Q: What does r2SCAN ΔSCF on r2SCAN+rVV10 geometries give for a C atom (bonded to 3 H and C) of intact adsorbed C2H5 on bare Cu(111) (coverage 1.14 per nm²)?
A: The core-level C 1s binding energy (from the Fermi level, calibrated to one measured line) is 284.38 eV.

Q: What does r2SCAN ΔSCF on r2SCAN+rVV10 geometries give for a C atom (in CH3; bonded to 3 H, and to Si of the surface) of reacted SiMe3(NMe2) (split into C4H12NSi (on C and Si) and CH3 (on Si)) on bare 4H-SiC(11-20) (coverage 0.93 per nm²) (remark: its lab check passed, but had no case like this; other products may be lower)?
A: The core-level C 1s binding energy (from the vacuum level of the adsorbate-free surface, calibrated to one measured line) is 288.80 eV, the core-level C 1s binding-energy shift (relative to the substrate's own line) is 0.99 eV, the initial-state part of the C 1s shift (relative to the substrate's own line) is -0.19 eV and the final-state (screening) part of the C 1s shift (relative to the substrate's own line) is 1.18 eV.

Q: What does HSE06 ΔSCF on r2SCAN+rVV10 geometries give for a C atom (in COS; bonded to O and S, and to C of the surface) of reacted COS (turned into C2H3OS (with CH3 from the slab, on Si)) on low-cristobalite SiO₂ (101) facet carrying trimethylsilyloxy groups at 2.4/nm² and OH at 2.4/nm² (surface concentration Γ = 0.61 nm⁻²) (remark: its lab check passed, but had no case like this; one of several forms of this termination; other products may be lower; less sure, as electrons probably drifted into a level that the hole pulls down)?
A: The core-level C 1s binding energy (from the vacuum level of the adsorbate-free surface, calibrated to one measured line) is 292.85 eV.

Q: What does PBEsol ΔSCF on r2SCAN+rVV10 geometries give for a C atom (in C2H6Al; bonded to 3 H and Al, and to Al of the surface) of reacted AlMe3 (split into C2H6Al (on Al and O) and CH3 (on Al)) on hydroxylated α-Al2O3(1-102), with 4.1 terminal OH and 4.1 bridging OH per nm² (coverage 0.82 per nm²) (remark: its lab check passed, but had no case like this; other products may be lower)?
A: The core-level C 1s binding energy (from the vacuum level of the adsorbate-free surface, calibrated to one measured line) is 288.83 eV.

Q: What does r2SCAN ΔSCF on r2SCAN+rVV10 geometries give for a C atom (in C2H5; bonded to 2 H and C, and to In of the surface) of the adsorbed product of the step ZnEt2 → ZnEt* + Et* on bare InP(110) surface (surface concentration Γ = 0.68 nm⁻²) (remark: its lab check passed, but had no case like this; the product may have lower forms)?
A: The core-level C 1s binding energy (from the vacuum level of the adsorbate-free surface, calibrated to one measured line) is 288.10 eV.

Task: estimate the r2SCAN ΔSCF on r2SCAN+rVV10 geometries result for a C atom (bonded to O and Ni, and to Ni of the surface; one of 2 alike) of intact adsorbed Ni(CO)4 on clean NiSi(010) slab (Miller indices referred to the Pnma cell with b shortest) (surface concentration Γ = 0.89 nm⁻²) (remark: its lab check passed, but had no case like this; the thin slab distorts; the surface is metastable, as it has a lower form; partly dissociated, with a bond stretched by over 18%; at best metastable, as a reacted form is lower).
Answer: core-level C 1s binding energy (from the Fermi level, calibrated to one measured line) 286.03 eV

Q: What does r2SCAN ΔSCF on r2SCAN+rVV10 geometries give for a C atom (bonded to H and 2 C, and to 3 Mo of the surface; one of 2 alike) of intact adsorbed NiCp2 on bare Mo(110) slab (surface concentration Γ = 0.89 nm⁻²) (remark: its lab check passed, but had no case like this; partly dissociated, with a bond stretched by over 18%; at best metastable, as a reacted form is lower)?
A: The core-level C 1s binding energy (from the Fermi level, calibrated to one measured line) is 284.44 eV.

Q: What does r2SCAN ΔSCF on r2SCAN+rVV10 geometries give for a C atom (in C2H6N; bonded to 3 H and N; one of 2 alike) of the adsorbed product of the step SiH(NMe2)3 → SiH(NMe2)2* + NMe2* on bare TiN(100) surface (surface concentration Γ = 0.86 nm⁻²) (remark: its lab check passed, but had no case like this; the program warned about the relaxation's electronic state; the product may have lower forms; the hole is probably overscreened in this small cell)?
A: The core-level C 1s binding energy (from the Fermi level, calibrated to one measured line) is 286.05 eV.